{"formula": "NbTe2", "case": "In substituting for Nb in a sheet, 1 in 12", "xc": "DFT (PBEsol)", "electron work function [eV]": 4.98}
{"formula": "SrCo2Ga2", "sg": "P4/nmm", "xc": "DFT (PBEsol)", "softest optical mode frequency at q = 0 (negative if unstable) [cm^-1]": 69.97}
{"formula": "PtPd4", "sg": "No. 87", "xc": "MS-PBEl", "density of states within about 0.2 eV of the Fermi energy [states/eV per atom]": 1.958}
{"formula": "InAsS", "sg": "P21/m", "case": "Si substituting for As, 1 in 8", "xc": "r²SCAN-L", "theoretical E_gap (HOMO-LUMO) [eV]": 0.000}
{"formula": "YbAuSb", "sg": "P63mc", "case": "(10-10) surface, 8.1 Å film", "xc": "r2SCAN meta-GGA", "mean nearest-neighbour (NN) spacing [Å]": 2.815, "distance between the top and bottom atomic planes of the slab [Å]": 6.829, "shortest interatomic contact [Å]": 2.668}
{"formula": "ordered InTe0.5S0.5", "sg": "No. 46", "xc": "PET-MAD-S 1.6 (machine-learned potential)", "formation energy per atom [eV per atom]": -0.47}
{"formula": "Ti2NiAu", "sg": "No. 99", "xc": "r2SCAN meta-GGA", "density of states within about 0.4 eV of the Fermi energy [states/eV per atom]": 0.825}
{"formula": "TaMn2Ga", "sg": "P4/mmm", "case": "V substituting for Ta, 1 in 8", "xc": "GAM", "remark": "doubtful", "density of states within about 0.4 eV of the Fermi energy [states/eV per atom]": 0.801, "spin polarisation in the vicinity of the Fermi level [%]": 8.16, "total spin moment m_s of the cell [Bohr magnetons]": 31.06, "maximum spin magnetic moment on a single atom [Bohr magnetons]": 2.631}